Calculated properties

[PBEsol on rescaled r2SCAN geometries] VSi2 in P6_222, no. 180, free-standing (0001) nanofilm (thickness 1.05 nm), 5-atomic-layer-thick film (remark: not checked against measurements): energy ΔE above the bulk crystalline phase (T = 0 K) = 0.354 eV atom⁻¹, energy relative to bulk, normalised to the nominal surface area (T = 0 K) = 2.40 J/m2
[DFT (r2SCAN)] Os2Al3 in I4/mmm, no. 139, free-standing (001) nanofilm (thickness 1.42 nm), 10 atomic layers thick, Al surface and Os subsurface layers on each side, 1.26 Å apart before relaxation (remark: not checked against measurements): energy ΔE above the bulk crystalline phase (T = 0 K) = 0.189 eV atom⁻¹, energy relative to bulk, normalised to the nominal surface area (T = 0 K) = 1.57 J/m2
[PBEsol on rescaled r2SCAN geometries] Nb3Al in Pm-3n, no. 223, freestanding 0.59-nm-diameter nanowire oriented along the [100] direction, 8-atom Al2Nb6 repeat unit (remark: not checked against measurements): energy ΔE above the bulk crystalline phase (T = 0 K) = 1.830 eV atom⁻¹, energy relative to bulk, normalised to the nominal surface area (T = 0 K) = 2.48 J/m2
[RPBE on rescaled r2SCAN geometries] AuAl2 in Fm-3m, no. 225, free-standing (100) nanofilm (thickness 2.9 nm), 19-layer slab, Al-terminated on both sides (remark: not checked against measurements): formation energy per atom relative to the bulk compound at 0 K (chemical potential of excess atoms taken from aluminum metal) = 0.112 eV atom⁻¹, excess energy per unit nominal surface area at 0 K with metallic aluminum as the reference for surplus atoms = 1.40 J/m2
[PBEsol on rescaled r2SCAN geometries] HfSi2 in Cmcm, no. 63, freestanding 0.82-nm-diameter nanowire oriented along the [100] direction, 12-atom Hf4Si8 repeat unit (remark: not checked against measurements; partly reconstructed from the ideal cut): energy ΔE above the bulk crystalline phase (T = 0 K) = 1.079 eV atom⁻¹, energy relative to bulk, normalised to the nominal surface area (T = 0 K) = 2.22 J/m2
[DFT (r2SCAN)] Cu2Al3 in P-3m1, no. 164, free-standing (11-20) nanofilm (thickness 0.61 nm), 3-atomic-layer-thick film (remark: not checked against measurements): energy ΔE above the bulk crystalline phase (T = 0 K) = 0.332 eV atom⁻¹, energy relative to bulk, normalised to the nominal surface area (T = 0 K) = 1.13 J/m2
[DFT (r2SCAN)] PdSi in Pnma, no. 62, freestanding 1.36-nm-diameter nanowire oriented along the [010] direction, 34-atom Pd17Si17 repeat unit (remark: not checked against measurements): energy ΔE above the bulk crystalline phase (T = 0 K) = 0.452 eV atom⁻¹, energy relative to bulk, normalised to the nominal surface area (T = 0 K) = 1.67 J/m2
[DFT (r2SCAN)] PtSi in Pnma, no. 62, freestanding 0.98-nm-diameter nanowire oriented along the [100] direction, 28-atom Pt14Si14 repeat unit (remark: not checked against measurements; partly reconstructed from the ideal cut): energy ΔE above the bulk crystalline phase (T = 0 K) = 0.555 eV atom⁻¹, energy relative to bulk, normalised to the nominal surface area (T = 0 K) = 1.44 J/m2
[PBEsol on rescaled r2SCAN geometries] TiSi2 in Fddd, free-standing 2.03 nm diameter [100] nanowire, with a the shortest axis and c the longest, 111 atoms per repeat, as Ti37Si74 (remark: not checked against measurements): energy ΔE above the bulk crystalline phase (T = 0 K) = 0.373 eV atom⁻¹, energy relative to bulk, normalised to the nominal surface area (T = 0 K) = 2.19 J/m2
[RPBE on rescaled r2SCAN geometries] Ru2Al3 in I4/mmm, free-standing 0.63 nm diameter [100] nanowire, 7 atoms per repeat, as Al4Ru3 (remark: not checked against measurements): formation energy per atom relative to the bulk compound at 0 K (chemical potential of excess atoms taken from ruthenium metal) = 1.223 eV atom⁻¹, excess energy per unit nominal surface area at 0 K with metallic ruthenium as the reference for surplus atoms = 2.21 J/m2
[RPBE on rescaled r2SCAN geometries] Pd2Al3 in P-3m1, no. 164, free-standing (11-20) nanofilm (thickness 0.21 nm), 1 monolayer (remark: not checked against measurements): energy ΔE above the bulk crystalline phase (T = 0 K) = 1.060 eV atom⁻¹, energy relative to bulk, normalised to the nominal surface area (T = 0 K) = 1.10 J/m2
[DFT (r2SCAN)] Ta2N in P-3m1, no. 164, freestanding 1.15-nm-diameter nanowire oriented along the [2-1-10] direction, 24-atom Ta16N8 repeat unit (remark: not checked against measurements; magnetic here, unlike the bulk, perhaps spuriously): energy ΔE above the bulk crystalline phase (T = 0 K) = 0.897 eV atom⁻¹, energy relative to bulk, normalised to the nominal surface area (T = 0 K) = 3.10 J/m2
[DFT (r2SCAN)] Ti in P6_3/mmc, no. 194, free-standing (0001) nanofilm (thickness 0.7 nm), 3-atomic-layer-thick film (remark: not checked against measurements; magnetic here, unlike the bulk, perhaps spuriously): energy ΔE above the bulk crystalline phase (T = 0 K) = 0.631 eV atom⁻¹, energy relative to bulk, normalised to the nominal surface area (T = 0 K) = 2.03 J/m2
[DFT (r2SCAN)] PtAl2 in Fm-3m, free-standing 0.63 nm thick (110) film, 3 atomic layers (remark: not checked against measurements): energy ΔE above the bulk crystalline phase (T = 0 K) = 0.523 eV atom⁻¹, energy relative to bulk, normalised to the nominal surface area (T = 0 K) = 1.53 J/m2
[RPBE on rescaled r2SCAN geometries] Mo3Si in Pm-3n, free-standing 0.59 nm diameter [111] nanowire, 16 atoms per repeat, as Mo12Si4 (remark: not checked against measurements): energy ΔE above the bulk crystalline phase (T = 0 K) = 1.625 eV atom⁻¹, energy relative to bulk, normalised to the nominal surface area (T = 0 K) = 2.60 J/m2
[DFT (r2SCAN)] Al3Zr in I4/mmm, no. 139, freestanding 0.79-nm-diameter nanowire oriented along the [110] direction, D0₂₃ structure, 16 atoms per repeat unit, composition Al12Zr4 (remark: not checked against measurements; magnetic here, unlike the bulk, perhaps spuriously): energy ΔE above the bulk crystalline phase (T = 0 K) = 0.938 eV atom⁻¹, energy relative to bulk, normalised to the nominal surface area (T = 0 K) = 1.72 J/m2